DFT results

| Compound | Symmetry | System | Theory | Calculated bandgap [eV] |
|---|---|---|---|---|
| BiSe$_{2}$ (bismuth diselenide) | P$\bar{1}$, No. 2 | at 3 gigapascals | rVV10 | 0.19 |
| PdAu5Ag4 | Cmmm | - | HSEsol | 0.00 |
| Cu$_{2}$CaGeTe$_{4}$ | I$\bar{4}$2m, No. 121 | - | DFT-HSE06 | 1.36 |
| Ta2CrGe3C6 | P3m1 | on the lattice of Ta2TiGe3C6 | MGGAC | 0.00 |